Simulation summary

Q: What does r2SCAN+rVV10 give for the band of the O-H stretch of hydrogen-bonded OH bonded to Si (the lower in wavenumber of 2 such; one mode per cell) at the reacting site before the step Ta-O-H* + HfCl4 → Ta-O-HfCl3* + HCl (earlier: TaCl5 binds at O-H and loses Cl as HCl, then H2O replaces the grafted group's Cl with OH, releasing HCl (four times)) on α-cristobalite SiO$_2$(101) surface with 4.9 single silanol groups per nm² (slab model with a cell area of 1.6 nm²) (remark: not checked against measurements)?
A: The infrared intensity per cell for polarization perpendicular to the surface is 280 km/mol.